InAu2Al (P4/mmm) by SCAN+rVV10 -> volume 18 Å³/atom
Ba4Te3O (Pm-3m) by HSE12 -> volume 39 Å³/atom